Compound; Space group; Case; Functional; Remark; Result
CaNi6As4; P-6m2, hexagonal; Ni-site Cu (11-fold site), 1 in 18; HSE; -; DOS near E_F (about ±0.4 eV) 0.331 states/eV per atom
perovskite CaNbO3; -; -; MS-PBEl; -; DOS near E_F (about ±0.4 eV) 0.347 states/eV per atom
Zr5Sn4; P63/mcm, hexagonal; -; GGA-PBEsol; -; DOS near E_F (about ±0.4 eV) 0.594 states/eV per atom
Mn3RhN; P-4m2, tetragonal; Rh-site Al, 1 in 8; GGA-PBEsol; -; "DOS near E_F (about ±0.4 eV) 0.790 states/eV per atom; spin polarization P close to the Fermi level -2.79 %; cell spin magnetic moment 0.609 Bohr magnetons; maximum site-projected spin moment 2.288 Bohr magnetons"
Ta; Im-3m; Cu substituting for Ta, 1 in 32; HSE; doubtful; DOS near E_F (about ±0.4 eV) 0.981 states/eV per atom
Sc5HfZn6; Cmmm, orthorhombic; -; r²SCAN; -; DOS near E_F (about ±0.4 eV) 0.739 states/eV per atom
Mg2YCu2Ge2; R-3m, rhombohedral; Ge-site Sn, 1 in 8; mTASK; -; DOS near E_F (about ±0.4 eV) 0.161 states/eV per atom
hexagonal close-packed ruthenium; -; -; optPBE-vdW; -; DOS near E_F (about ±0.4 eV) 0.817 states/eV per atom
Ti5Ta2Pd; Fmm2; neutral O interstitial, 32-atom cell; r²SCAN; -; DOS near E_F (about ±0.4 eV) 1.165 states/eV per atom
BaAuIn3; I4mm, tetragonal; neutral vacancy on the In sublattice (4-fold site), 25-atom cell; r2SCAN+SOC; -; DOS near E_F (about ±0.4 eV) 0.426 states/eV per atom
TiRhPtCu; P-1, triclinic; -; GGA-PBEsol; -; "DOS near E_F (about ±0.4 eV) 0.350 states/eV per atom; shear modulus (VRH average) 107.4 GPa; Hill Young's modulus E_H 279.0 GPa; ν_VRH 0.299; speed of sound (longitudinal, polycrystalline) 5.473 km/s; v_t (polycrystal) 2.929 km/s"
ordered Hf0.625Ti0.375C; P1, triclinic; neutral vacancy on the Ti sublattice (site 1 of 3), 48-atom cell; r²SCAN; -; DOS near E_F (about ±0.4 eV) 0.223 states/eV per atom
Y2RuNi; P4/mmm; Ca substituting for Y, 1 in 16; r2SCAN+rVV10+SOC; -; DOS near E_F (about ±0.4 eV) 0.426 states/eV per atom
YZr5Zn6; Immm, orthorhombic; -; GGA-PBEsol; -; "DOS near E_F (about ±0.4 eV) 0.692 states/eV per atom; shear modulus (VRH average) 39.39 GPa; Hill Young's modulus E_H 105.2 GPa; ν_VRH 0.336; speed of sound (longitudinal, polycrystalline) 4.751 km/s; v_t (polycrystal) 2.363 km/s"
NbWMo2Se8; Cm; neutral Se-on-Mo antisite (site 2 of 2), 24-atom cell; GFN1-xTB (tight binding); -; DOS near E_F (about ±0.4 eV) 0.608 states/eV per atom
Hf6TiN7; I4/mmm; Zr substituting for Hf (site 1 of 3), 16.7% Zr; MS1; -; DOS near E_F (about ±0.4 eV) 0.326 states/eV per atom
PtGaAl4; Fddd; neutral Pt interstitial, 24-atom cell; r²SCAN; -; DOS near E_F (about ±0.4 eV) 0.191 states/eV per atom
LuAgSn; P-62m, hexagonal; Ag-site Au, 16.7% Au; HSE12; -; DOS near E_F (about ±0.4 eV) 0.108 states/eV per atom
Ge2Si5C; Amm2, orthorhombic; -; GFN1-xTB (tight binding); -; DOS near E_F (about ±0.4 eV) 0.183 states/eV per atom
NbMo3Se8; P-6m2; neutral Se vacancy (site 4 of 4), 36-atom cell; GFN1-xTB (tight binding); doubtful: it relaxed to a cell whose proportions differ from the given one's by over 8%; DOS near E_F (about ±0.4 eV) 0.360 states/eV per atom
BaMgAg2In2; P-3m1, trigonal; In-site Pb, 25% Pb; r²SCAN; -; DOS near E_F (about ±0.4 eV) 0.448 states/eV per atom
Hf2Ge; I4/mcm, tetragonal; Ge-site Au, 1 in 8; DFT-LDA; -; DOS near E_F (about ±0.4 eV) 0.625 states/eV per atom
MgPd14In; P4/mmm; neutral In-on-Pd antisite (site 4 of 5), 32-atom cell; r²SCAN; -; DOS near E_F (about ±0.4 eV) 1.009 states/eV per atom
Rh6In3B2Sn2; P-62m, hexagonal; neutral antisite In on the Sn sublattice, 26-atom cell; r2SCAN+SOC; -; DOS near E_F (about ±0.4 eV) 0.360 states/eV per atom